First-principles data

transition-state theory on rev-vdW-DF2//r2SCAN+rVV10 (no better than guessing on published processes) run on bare Ru(0001) versus methylated amorphous SiO2 (a model of SiOCH), with 2.8 Si-CH3 and 1.4 OH per nm², initial uptake of bis(cyclopentadienyl)ruthenium after the inhibitor aniline (100 Pa; a full layer wherever it stays), precursor at 10 Pa (remark: this method missed its lab check on sticking probabilities; first steps on ideal surfaces, not a film's selectivity; one patch of a glass that a learned potential made; the slab may have a lower form; this approach missed its lab check on selectivity; uptake on Ru(0001) may be too high; uptake on SiOCH is rough) finished: log10 of the uptake rate ratio of Ru(0001) to SiOCH at 150 °C = 22.5, log10 of the uptake rate ratio of Ru(0001) to SiOCH at 250 °C = 17.4, log10 of the uptake rate ratio of Ru(0001) to SiOCH at 350 °C = 14.1
r2SCAN (VASP) run on Ge (Fd-3m), interstitial Li at the extrinsic stacking fault on (111), charge +1, relative to its lowest site in the bulk (remark: not checked against measurements) finished: E_seg (0.4 Å from the fault midplane, coordinated by 4 Ge) = -0.038 eV, E_seg (1.7 Å from the fault midplane, coordinated by 6 Ge) = 0.452 eV, E_seg (3.3 Å from the fault midplane, coordinated by 6 Ge) = -0.094 eV, E_seg (6.2 Å from the fault midplane, coordinated by 4 Ge) = -0.021 eV, E_seg (10.3 Å from the fault midplane, coordinated by 4 Ge) = 0.001 eV
r2SCAN meta-GGA run on amorphous In-Ga-Zn oxide (In:Ga:Zn = 1:3:6), O atom (bonded to 2 Ga; 3.86 Å from the defect) at an O vacancy holding one H (charge -1; as H on metal; the missing O was bonded to 2 Ga and 1 Zn; nearest metals Ga at 1.8 Å, Zn at 2.0 Å, Ga at 2.4 Å, Zn at 2.5 Å and Zn at 3.1 Å) (remark: such values missed their lab check; a learned potential made the glass; it may ionize in a larger cell; metals trap two of the electrons, and in HSE06 such forms are almost never as stable as charge +1; the sign means little, as η is near 1) finished: C_Q(¹⁷O) = -5.11 MHz, quadrupolar asymmetry parameter η_Q = 0.94
r2SCAN + spin-orbit coupling run on Sn4P3 (R-3m, no. 166), after r2SCAN structural relaxation finished: average carrier speed at the Fermi level = 9.12 ×10⁵ m/s
LC-ωPBE-D3(BJ)/SMD//B3LYP-D4 run on F⁻ attack on a Si(OH)2F-OSi(OH)3 cluster representing SiO2 with Si–O bond rupture in aqueous medium, with 3 extra explicit water molecules and 1 M etchant, via an associative route (remark: this method missed its lab check) finished: free energy of activation ΔG_act (25 °C, max. rise from reactants or any prior minimum) = 67.1 kJ mol⁻¹, common logarithm of the transition-state theory (TST) rate per bond per second in 1 molar etchant at 25 °C = 1.0
r2SCAN+rVV10 run on planar-constrained hexagonal h-GaN with 8.33% of the cations replaced by Li and 8.33% by Nb, no applied stress, one SQS realization with cell contents Ga40Li4Nb4N48 finished: effective coordination number around N = 3.8, mean bond length around N = 1.960 Å
HSE06 on r2SCAN geometries run on GaAs (F-43m, no. 216), (001)[100] shear loading, all other σ_ij = 0 (remark: the same calculation in r2SCAN missed its lab check; a rough estimate, from a coarse k-mesh) finished: ideal shear strength τ_max (estimated at the strain where the r2SCAN stress peaks) = 12.5 GPa
rev-vdW-DF2 run on W2Br8S2 (solid), molecular solid, space group: P21/c, formula units per primitive cell: 2 (remark: the crystal's vibrations may need more k-points) finished: frequency of the lowest optical mode at the Γ point = 25 cm-1
RPBE on r2SCAN geometries run on Rh on Ir's site in amorphous Ir45Ta55, mean over sites (remark: not checked against measurements; a learned potential made the glass; only 2 sites gave a value; sites were chosen for an easy hop of the host's atom) finished: E_b(solute–V_Ir), neighbouring pair, positive for attraction = -0.05 eV, energy barrier for hopping into an adjacent Ir vacancy = 0.83 eV
r2SCAN with HSE06 band edges run on ordered Ge0.25Si0.75 (P-4m2, no. 115), Al in an interstitial position (Al_{i}), ordered alloy, at the chemical-potential limit that minimizes the defect formation energy, μ_Al = 0 eV referenced to the element (remark: a lower state may be missing; the defect may not keep this charge in a larger cell; an unsure finite-size correction; not checked against measurements) finished: ΔE_f(q = +3) with the Fermi energy at the VBM = 3.16 eV
ωB97M-V//ωB97X-D3(BJ) run on gas-phase abstraction Ru(C2H5)Cp(CO)2 + CH3 → Ru(CH3CH)Cp(CO)2 + CH4 finished: transmission coefficient κ (Eckart tunneling, highest TS, 100 °C) = 6.5, transmission coefficient κ (Eckart tunneling, highest TS, 200 °C) = 3, transmission coefficient κ (Eckart tunneling, highest TS, 300 °C) = 2.1, transmission coefficient κ (Eckart tunneling, highest TS, 400 °C) = 1.7
r2SCAN meta-GGA run on wurtzite ZnO (P63mc), vacancy of Zn, net spin 1 μB at charge -1 and 0 μB at charge -2 (remark: such barriers missed their lab check, and real ones can be far lower) finished: classical thermal barrier for electron capture from the 1D configuration-coordinate model, starting charge state -1 = 0.14 eV, Marcus barrier height for electron trapping at the defect with charge -1 = 0.17 eV, activation barrier for capture of a hole at charge -2, Marcus model = 0.10 eV
transition-state theory on CCSD(T)//PBE0-D3(BJ) run on gas-phase reaction Ta(OMe)5 → TaH(OMe)4 + HCHO (remark: not checked against measurements; the saddle lies below the separated products) finished: base-10 logarithm of the high-pressure limiting rate constant (in s⁻¹) at 200 °C = -9.4, base-10 logarithm of the high-pressure limiting rate constant (in s⁻¹) at 300 °C = -5.4, base-10 logarithm of the high-pressure limiting rate constant (in s⁻¹) at 400 °C = -2.6
RPBE//rev-vdW-DF2 run on reaction NbCp(CO)2* → Nb(CO)2* + (Cp)* on Si-terminated NbSi2(10-12) (remark: a much lower path may exist; DFT didn't follow the whole path) finished: activation energy from the adsorbed reactant = 1.96 eV
r2SCAN meta-GGA run on a-In–Ga–Zn–O with cation ratio In:Ga:Zn = 10:1:1, In atom (bonded to 6 O; 3.53 Å from the defect) at an O vacancy (charge +2; the missing O was bonded to 3 In; nearest metals In at 1.9 Å, In at 2.2 Å, In at 2.6 Å, In at 3.5 Å and In at 3.7 Å) (remark: such values missed their lab check, which had only other elements; a learned potential made the glass; the structure isn't a minimum in HSE06; includes a lasting rearrangement of the glass) finished: C_Q (e²qQ/h) of ¹¹⁵In = -206 MHz, quadrupolar asymmetry parameter η_Q = 0.69
r2SCAN meta-GGA run on InP (F-43m, no. 216), under [111] uniaxial compressive stress finished: lowest vibrational frequency of a small supercell strained 20% in compression (rigid translations removed, imaginary shown as negative) = 1.27 THz
rev-vdW-DF2//r2SCAN+rVV10 run on fivefold site on the (100) surface of ScF3, reaction Sc* + 3 F* + 2 CO(g) → Sc vacancy + ScF3(CO)2(g) at a top Sc atom (originally bonded to 5 F), A = 1.62 nm² per surface cell (remark: not checked against measurements; the vacancy's form may be peculiar to r2SCAN+rVV10) finished: overall reaction energy per removed atom = 4.01 eV
r2SCAN meta-GGA run on a-In–Ga–Zn–O with cation ratio In:Ga:Zn = 1:2:1, O atom (bonded to 2 In, 1 Ga and 1 Zn; 2.81 Å from the defect) at an O vacancy holding one H (charge +1; as H on metal; the missing O was bonded to 1 In, 1 Ga and 1 Zn; nearest metals Ga at 1.8 Å, In at 2.1 Å, Zn at 2.5 Å, Ga at 2.8 Å and Zn at 3.4 Å) (remark: not checked against measurements; a learned potential made the glass; without the cell's charged background, about 0.2 eV higher per unit of positive charge; with the core hole its sign may differ) finished: initial-state contribution to the O 1s binding energy shift from the average over O atoms in the defect-free film = 0.33 eV, initial-state O 1s core-level shift (CLS) from the same atom's binding energy in the pristine structure = 0.07 eV
r2SCAN+rVV10 run on Hf0.5Zr0.5O2 in the polar orthorhombic Pca2_1 structure with Al replacing 6.25% and Ge replacing 3.12% of the cations, charge-balanced by vacancies on 1.56% of the O sites, zero external stress, single Zr15Hf14Al2GeO63 SQS cell, lowest-lying free (unconstrained) switching path found, 32-f.u. cell finished: volume per cation at the transition state = 33.29 Å3, calculated VBM–CBM gap (at the transition state) = 4.0 eV
transition-state theory with Eckart tunneling on r2SCAN-D4//ωB97X-D3(BJ) run on reaction of CuCl with SiHCl3 to form Cu(SiCl3) and HCl in the gas phase (remark: not checked against measurements) finished: log10 of the high-pressure-limit rate constant (cm³ molecule⁻¹ s⁻¹) at 100 °C = -23.0, log10 of the high-pressure-limit rate constant (cm³ molecule⁻¹ s⁻¹) at 200 °C = -20.9, log10 of the high-pressure-limit rate constant (cm³ molecule⁻¹ s⁻¹) at 300 °C = -19.4, log10 of the high-pressure-limit rate constant (cm³ molecule⁻¹ s⁻¹) at 400 °C = -18.4
r2SCAN+rVV10 run on one Ti atom on free-standing monolayer 1H-MoS2 with two neighbouring S vacancies in the upper face, where it lands from below (remark: this method missed its lab check) finished: z − z_mid, with z_mid the mid-plane of the sheet = -3.05 Å
transition-state theory on HSE06-D3(BJ)//r2SCAN+rVV10 run on a-TiO2 with an OH site density of 4.1 sites/nm², reaction O-[C4H12NSi]* + Ti(NMe2)4 → O-Ti(NMe2)3* + [C4H12NSi]NMe2* (Ti(NMe2)4 = tetrakis(dimethylamido)titanium) at a full inhibitor layer of bis(dimethylamino)dimethylsilane (bound by SiMe2(NMe2)2 + H* → SiC4H12N* + C2H7N; 2.0 per nm²), 1.46 nm² surface unit cell, gas-phase pressure of 10 Pa (remark: not checked against measurements; from a constrained structure, not a true saddle; one patch of a glass that a learned potential made; the true top may be higher; with estimated vibrations) finished: lg(k/s⁻¹) for the reaction starting from the adsorbed state, 250 °C = -5.3
rev-vdW-DF2 run on Mo(NH3)F2 adsorbed on Mo/N-terminated β-Mo2N(001) (remark: this method missed its lab check) finished: reaction energy to form it from solid molybdenum and gaseous HF, NH3 and H2 = -3.08 eV
LAK ΔSCF on r2SCAN geometries run on amorphous form of InGaZnO4, Zn atom (neighbours O at 1.95, 1.96 and 2.00 Å; H at 1.63 Å; nearest metal Ga at 2.95 Å; 1.63 Å from the defect) at an O vacancy holding two H (charge 0; as two H on metals; the missing O was bonded to 2 Ga and 1 Zn; nearest metals Ga at 1.9 Å, Zn at 2.1 Å, Ga at 2.5 Å, Ga at 3.1 Å and Zn at 3.4 Å) (remark: not checked against measurements; a learned potential made the glass) finished: Zn 2p core-level binding energy shift relative to the Zn average in the defect-free film = -0.01 eV